CaAu₂SiSe₄ in I222 | BLYP | hole mass (harmonic mean over directions): 0.698 m_e
Ba₂Co₄Cu₂As₅ in I4/mmm | PBE | largest spin moment on one atom: 0.000 μB
NiB₂SiO₆ in R3̄ | PBEsol | volume: 8.0 Å³/atom
AuPdIn₂ in P3m1 | PBEsol | volume: 19.7 Å³/atom
Pb₄Po₃Te in Pm3̄m | PBEsol | formation energy: -0.26 eV/atom
Ru2ZnGa in I4/mmm | HISS | density of states within about 0.4 eV of the Fermi level: 0.618 states/eV per atom
C₃H₂₀N₄S₁₀ in Fmm2 | HSE06+D3(BJ) | volume: 13.6 Å³/atom
WAu4 in I4/m, -1% uniaxial strain along [100] | r2SCAN | volume: 17.0 Å³/atom
Pb₅HgS₃Te₃ in P3m1 | PBEsol | onset of strong absorption (10 per μm): 0.881 eV | reflectance at 589 nm: 60.04 % | refractive index at 589 nm: 5.314 | extinction coefficient at 589 nm: 3.650 | refractive index at 193 nm: 1.231 | extinction coefficient at 193 nm: 1.704
Co5CuAl4 in P4/mmm, at 5 GPa | r2SCAN | magnetic moment: 0.15 μB/atom
Ni₂Cu₇ in Immm, using the Ag₂Cu₇ cell parameters | PBEsol | density of states within about 0.2 eV of the Fermi level: 0.731 states/eV per atom | spin polarisation near the Fermi level: -43.39 % | largest spin moment on one atom: 0.400 μB
MnZnF₄ in Pnc2 | PBEsol (remark: not the ground state) | transverse speed of sound in a polycrystal: 2.446 km/s | elastic Debye temperature: 357.9 K
In₄NP₂As in P3m1 | SCAN0 | calculated band gap: 0.76 eV
Ti₅C₆ in Cmmm | MACE-MPA-0 (machine-learned potential) (remark: without LO-TO splitting) | highest zone-center phonon: 1015 cm-1
Y2CoPdC in P4/mmm | HSE12s | density of states within about 0.2 eV of the Fermi level: 0.359 states/eV per atom
RbNaLiNiO2 in I-4m2, on the lattice of KNaLiNiO2 | PBEsol+DMFT | largest lasting moment of a d shell in the paramagnet: 0.992 μB | largest instantaneous moment of a d shell: 1.152 μB